## InGaZnO₄ (amorphous), O atom (bonded to 2 In, 1 Ga and 1 Zn; 3.89 Å from the defect) at interstitial H (charge -1; as a hydroxyl; nearest metals Ga at 2.3 Å, In at 2.4 Å, Ga at 2.4 Å, Ga at 2.6 Å and In at 3.0 Å)
r²SCAN results
remark: such values missed their lab check; a learned potential made the glass; metals trap two of the electrons, and in HSE06 such forms are almost never as stable as charge +1; includes a lasting rearrangement of the glass
¹⁷O quadrupolar coupling constant C_Q: 2.69 MHz
quadrupolar asymmetry parameter η_Q: 0.40

## a-InGaZnO (In:Ga:Zn = 3:1:2), O atom (bonded to 3 In and 1 Ga; 2.75 Å from the defect) at an O vacancy (charge 0; the missing O was bonded to 3 In; nearest metals In at 1.8 Å, In at 1.8 Å, In at 2.1 Å, Ga at 3.6 Å and Zn at 3.7 Å)
r²SCAN results
remark: such values missed their lab check; a learned potential made the glass
¹⁷O quadrupolar coupling constant C_Q: -2.82 MHz
quadrupolar asymmetry parameter η_Q: 0.73

## a-InGaZnO (In:Ga:Zn = 2:1:1), O atom (bonded to 1 In, 1 Ga and 1 Zn at 1.82 to 2.09 Å), no defects, quench #1
r²SCAN results
remark: such values missed their lab check; a learned potential made the glass
¹⁷O quadrupolar coupling constant C_Q: 5.57 MHz
quadrupolar asymmetry parameter η_Q: 0.04

## a-InGaO (In:Ga = 1:5), O atom (bonded to 1 In and 3 Ga; to 1 In and 2 Ga without the defect; 2.53 Å from the defect) at an O vacancy holding one H (charge -1; as H on metal; the missing O was bonded to 3 Ga; nearest metals Ga at 2.1 Å, Ga at 2.2 Å, Ga at 2.3 Å, Ga at 3.1 Å and Ga at 3.7 Å)
HSE06 on r2SCAN geometries results
remark: such values missed their lab check; a learned potential made the glass; metals trap two of the electrons, and in HSE06 such forms are almost never as stable as charge +1; includes a lasting rearrangement of the glass
¹⁷O quadrupolar coupling constant C_Q: 4.16 MHz

## a-InGaO (In:Ga = 2:1), O atom (bonded to 4 In at 2.03 to 2.37 Å), no defects, quench #2
r2SCAN with semicore states results
remark: such values missed their lab check; a learned potential made the glass
¹⁷O quadrupolar coupling constant C_Q: 2.82 MHz

## a-InGaZnO (In:Ga:Zn = 1:1:2), O atom (bonded to 1 Ga and 3 Zn at 1.87 to 2.13 Å), no defects, quench #5
r2SCAN with semicore states results
remark: such values missed their lab check; a learned potential made the glass
¹⁷O quadrupolar coupling constant C_Q: 3.51 MHz

## a-InGaZnO (In:Ga:Zn = 4:2:3), O atom (bonded to 1 In, 1 Ga and 1 Zn at 1.88 to 2.11 Å), no defects, quench #3
r²SCAN results
remark: such values missed their lab check; a learned potential made the glass; the sign means little, as η is near 1
¹⁷O quadrupolar coupling constant C_Q: 4.07 MHz
quadrupolar asymmetry parameter η_Q: 0.96

## a-InGaO (In:Ga = 1:2), O atom (bonded to 2 In and 2 Ga; 3.03 Å from the defect) at an O vacancy (charge 0; the missing O was bonded to 2 In and 2 Ga; nearest metals Ga at 1.8 Å, In at 1.8 Å, Ga at 2.2 Å, In at 2.8 Å and Ga at 3.5 Å)
LAK on r2SCAN geometries results
remark: such values missed their lab check; a learned potential made the glass; includes a lasting rearrangement of the glass
¹⁷O quadrupolar coupling constant C_Q: -3.26 MHz

## Ga₂O₃ (amorphous), O atom (bonded to 3 Ga; 3.91 Å from the defect) at an O vacancy (charge 0; the missing O was bonded to 3 Ga; nearest metals Ga at 1.3 Å, Ga at 1.7 Å, Ga at 2.4 Å, Ga at 3.3 Å and Ga at 3.7 Å)
LAK on r2SCAN geometries results
remark: such values missed their lab check; a learned potential made the glass
¹⁷O quadrupolar coupling constant C_Q: 6.82 MHz

## amorphous In-Zn oxide (In:Zn = 1:2), O atom (bonded to 1 In and 3 Zn; to 1 In and 2 Zn without the defect; 3.51 Å from the defect) at interstitial H (charge -1; as a hydroxyl; nearest metals Zn at 2.5 Å, Zn at 2.5 Å, In at 2.5 Å, Zn at 2.6 Å and Zn at 2.8 Å)
HSE06 on r2SCAN geometries results
remark: such values missed their lab check; a learned potential made the glass; metals trap two of the electrons, and in HSE06 such forms are almost never as stable as charge +1
¹⁷O quadrupolar coupling constant C_Q: 1.66 MHz

## a-InGaZnO (In:Ga:Zn = 3:1:1), O atom (bonded to 4 In at 2.14 to 2.21 Å), no defects, quench #1
r2SCAN with semicore states results
remark: such values missed their lab check; a learned potential made the glass
¹⁷O quadrupolar coupling constant C_Q: 1.10 MHz